DFT results

| crystal | space group | system | functional | remark | result |
|---|---|---|---|---|---|
| a Ge dangling bond (backed by three Ge) near the interface of Al2O3 on Ge(001) | - | 0.6 Å into the Ge from interface 2, the lower (001) face of Ge against Al2O3, total charge +1, reaction: Ge-H + H in a bond of the channel → bare Ge + H2 | DFT-HSE06 | one path at one site in one model; an end point may not be fully relaxed; more than one step, with one saddle converged; not checked against measurements | TS energy vs. isolated DB⁰ + H2(g) + h⁺ at the Ge VBM 1.23 eV |
| Au-substituted Cu(111) with 25% Au in the first atomic layer | - | - | r2SCAN+rVV10 | the added element's arrangement is assumed | work function φ 5.05 eV |
| gaseous Pt(MeCp)Me3 | - | name: trimethyl(methylcyclopentadienyl)platinum | binary-encounter-Bethe (BEB) theory on Hartree-Fock orbitals with an ωB97M-V threshold | not checked against measurements; Hartree-Fock's electronic state may differ from DFT's | total EI cross section (8 eV) 0.0429 Å²; total EI cross section (10 eV) 0.948 Å²; total EI cross section (12 eV) 1.96 Å²; total EI cross section (15 eV) 4.43 Å²; total EI cross section (20 eV) 10.4 Å²; total EI cross section (30 eV) 19.3 Å² |
| N on O's site in amorphous InGaZnO4 | - | at an O site originally bonded to In at 2.05 Å, In at 2.06 Å, In at 2.12 Å | HISS | a learned potential made the glass; not checked against measurements, and a related check on crystals missed; one site in one model; includes a lasting rearrangement of the glass | (+1/-1) level's depth below the conduction band minimum 1.20 eV; (+1/-1) level relative to the valence band maximum 2.09 eV |
| GaNi2Lu6 | Immm | crystal structure from r²SCAN, cell edges a, b, c in order of increasing length | HSE06 + Boltzmann transport with a constant mean free path | the same calculation in r2SCAN missed its lab check; a component's sign depends on the scattering that is assumed | ordinary Hall coefficient for B ∥ a and ω_cτ ≪ 1 at 295 K (R_H < 0 for electrons) -5.58 ×10⁻¹⁰ m³/C; ordinary Hall coefficient R_0 at 295 K in a weak field parallel to b (negative for electron-like carriers) 19.8 ×10⁻¹⁰ m³/C; ordinary part of the weak-field Hall coefficient at 295 K for H//c (R_H < 0 if electron-like) -1.28 ×10⁻¹⁰ m³/C; orientationally averaged weak-field ordinary Hall coefficient at 295 K 4.31 ×10⁻¹⁰ m³/C |
| gaseous MoO2I2 | - | 10 Pa in 100 Pa of N2 | unimolecular rate theory on CCSD(T)//PBE0-D3(BJ) | the same calculation in ωB97M-V missed its lab check on main-group rates | log10 of an upper bound on the total one-step unimolecular decomposition rate in s⁻¹ at 100 °C -23.0; log10 of an upper bound on the total one-step unimolecular decomposition rate in s⁻¹ at 200 °C -15.3; log10 of an upper bound on the total one-step unimolecular decomposition rate in s⁻¹ at 300 °C -10.3; log10 of an upper bound on the total one-step unimolecular decomposition rate in s⁻¹ at 400 °C -6.9; temperature at which the upper bound on the total single-step unimolecular decomposition rate constant reaches 0.01 s⁻¹ 640 °C |
| sulfur at the coincidence-lattice interface between Mo(110) and bcc Ta(110) | - | 0.63 nm² of interface per solute atom, supercell with 9:8 surface cells, rotation angle 19.5°, in-plane strains in Ta of 1.1% and 1.1% | DFT-r2SCAN | this method missed its lab check; an idealized interface, with no sites tried inside the Ta; an atom of the conductor has entered the other material | solute-induced change in the work of separation per solute atom in the Rice-Wang model, solute on the Mo side after fracture (negative = embrittling) -3.32 eV; change in work of separation per unit area (solute on the Mo fracture surface) -0.84 J/m^2 |
| amorphous In-Zn-O with In:Zn = 1:1 | - | In atom (bonded to 5 O; 3.75 Å from the defect) at an O vacancy (charge +2; the missing O was bonded to 2 In and 2 Zn; nearest metals Zn at 2.1 Å, In at 2.3 Å, In at 2.5 Å, Zn at 3.0 Å and Zn at 3.1 Å) | DFT-r2SCAN | such values missed their lab check, which had only other elements; a learned potential made the glass | ¹¹⁵In C_Q -99 MHz; quadrupolar asymmetry parameter η_Q 0.44 |